Calculated properties

According to DFT-HSE06, Ni on V's site in CaV2O6 in C2/m has a transition level ε(2+/+) measured from the VBM of 0.56 eV, a transition level ε(2+/+) measured down from the CBM of 3.95 eV, a transition level ε(+/0) measured from the VBM of 1.21 eV, a transition level ε(+/0) measured down from the CBM of 3.30 eV, a transition level ε(0/-) measured from the VBM of 3.33 eV and a transition level ε(0/-) measured down from the CBM of 1.17 eV. At the r2SCAN+rVV10 with HSE06 band edges level, Cr incorporated on the Cd sublattice in zinc-blende cadmium telluride shows a transition level ε(+/0) measured from the VBM of 0.39 eV, a transition level ε(+/0) measured down from the CBM of 1.18 eV, a transition level ε(0/-) measured from the VBM of 1.26 eV and a transition level ε(0/-) measured down from the CBM of 0.32 eV. In experiments on CdTe (F-43m), the defect level above the valence band is 1.3 eV (for Cr, single acceptor (0/-)). According to DFT-r2SCAN, N incorporated on the O sublattice complexed with the O vacancy in hexagonal lanthanum(III) oxide (remark: N_O–v_O(+6) has rearranged away from the named sites; N_O–v_O(+6) may not be converged; a level of N_O–v_O may be missing) has a transition level ε(6+/4+) measured from the VBM of 0.73 eV. According to r2SCAN with HSE06 band edges, Sc incorporated on the Al sublattice in wurtzite aluminum nitride has a transition level ε(+/0) measured from the VBM of 0.14 eV and a transition level ε(+/0) measured down from the CBM of 5.46 eV. At the DD-RSH-CAM level, Mg on In's site in chalcopyrite InGaP2 in I-42d shows a transition level ε(0/-) measured from the VBM of 0.04 eV and a transition level ε(0/-) measured down from the CBM of 1.99 eV. According to r2SCAN+rVV10 with HSE06 band edges, interstitial H in CdIn4P4Se in R3m (remark: further charges may be stable) has a transition level ε(+/-) measured from the VBM of 1.17 eV and a transition level ε(+/-) measured down from the CBM of 0.08 eV. At the DD-RSH-CAM level, antisite Ga on the Sc sublattice in Sr2ScGaS5 in Cmc2_1 shows a transition level ε(2+/0) measured from the VBM of 0.76 eV, a transition level ε(2+/0) measured down from the CBM of 2.80 eV, a transition level ε(0/-) measured from the VBM of 3.06 eV, a transition level ε(0/-) measured down from the CBM of 0.50 eV, a transition level ε(-/2-) measured from the VBM of 3.24 eV and a transition level ε(-/2-) measured down from the CBM of 0.32 eV. According to DFT-HSE06, Si incorporated on the Al sublattice in InAlSb2 in P-4m2 has a transition level ε(+/0) measured from the VBM of 1.19 eV and a transition level ε(+/0) measured down from the CBM of 0.07 eV.